Calculated properties

Task: estimate the DFT (r2SCAN) result for RuCuLiF6 in Pc.
Answer: calculated band gap 0.25 eV

Q: What does r2SCAN+rVV10 give for C7H6Cl2N4 in P21/c?
A: The calculated band gap is 2.89 eV.

Q: What does hybrid DFT (HSE06) give for Ga2Ca2O5 in Ima2?
A: The calculated band gap is 4.02 eV.

Task: estimate the hybrid DFT (HSE06) result for Sn2TeS in R-3m.
Answer: calculated band gap 0.00 eV

Q: What does hybrid DFT (HSE06) give for C7H11N3O2S in P-1?
A: The calculated band gap is 4.31 eV.

Q: What does hybrid DFT (HSE06) give for Tl6PoO12 in R-3?
A: The calculated band gap is 0.34 eV.

Q: What does r2SCAN+rVV10 give for MgAgTlCl4 in P21/m?
A: The calculated band gap is 3.71 eV.

Task: estimate the r2SCAN+U result for Mn6O7F5 in P1.
Answer: calculated band gap 0.11 eV

Task: estimate the hybrid DFT (HSE06) result for VOF3 in P212121.
Answer: calculated band gap 4.92 eV

Q: What does hybrid DFT (HSE06) give for AgNaPo in P4/nmm?
A: The calculated band gap is 0.27 eV.

Task: estimate the DFT (r2SCAN) result for Ga3La5Ca in P63/mcm.
Answer: calculated band gap 0.00 eV

Task: estimate the hybrid DFT (HSE06) result for TcHg2TlCl8 in P-1.
Answer: calculated band gap 1.95 eV

Q: What does hybrid DFT (HSE06) give for BiSnZnSb in R3m?
A: The calculated band gap is 0.00 eV.

Q: What does hybrid DFT (HSE06) give for FeCuAgO4 in C2/m?
A: The calculated band gap is 0.93 eV.

Q: What does hybrid DFT (HSE06) give for UCl2F2 in C2/m?
A: The calculated band gap is 3.45 eV.

Q: What does DFT (r2SCAN) give for Al2Rh2MnTi2Mg in P-4m2?
A: The calculated band gap is 0.00 eV.

Q: What does hybrid DFT (HSE06) give for GaSiP3 in Pnma?
A: The calculated band gap is 0.31 eV.

Task: estimate the hybrid DFT (HSE06) result for FeV3P6O24 in R3.
Answer: calculated band gap 2.47 eV

Task: estimate the hybrid DFT (HSE06) result for CsAs4F13 in I-4.
Answer: calculated band gap 6.86 eV

Q: What does hybrid DFT (HSE06) give for Li4PuO4 in C2/m?
A: The calculated band gap is 3.53 eV.

Task: estimate the GW (G0W0 from r2SCAN) result for LiYB4H16 in P-42m.
Answer: calculated band gap 9.05 eV

Task: estimate the hybrid DFT (HSE06) result for BiSr3Na3Sb2 in P-62m.
Answer: calculated band gap 1.25 eV

Q: What does GW (G0W0 from r2SCAN) give for CaAlO4B in Ccc2?
A: The calculated band gap is 7.99 eV.

Q: What does hybrid DFT (HSE06) give for LiHSO4 in P21/c?
A: The calculated band gap is 8.25 eV.

Q: What does r2SCAN+U give for PuCdLi2Cl8 in P2/m?
A: The calculated band gap is 1.30 eV.

Q: What does hybrid DFT (HSE06) give for RbKPuBr6 in P-31c?
A: The calculated band gap is 2.19 eV.

Q: What does DFT (r2SCAN) give for AgPdCa2 in P4/mmm?
A: The calculated band gap is 0.00 eV.

Task: estimate the hybrid DFT (HSE06) result for ScAc3P2N6 in P-3m1.
Answer: calculated band gap 1.89 eV

Q: What does hybrid DFT (HSE06) give for BaLa2WO7 in P21/c?
A: The calculated band gap is 4.44 eV.

Task: estimate the hybrid DFT (HSE06) result for UCTe in P4/nmm.
Answer: calculated band gap 0.00 eV

Task: estimate the DFT (r2SCAN) result for Ca2Sr in Cmcm.
Answer: calculated band gap 0.00 eV

Task: estimate the DFT (r2SCAN) result for MgNi6Al3 in P21/m.
Answer: calculated band gap 0.00 eV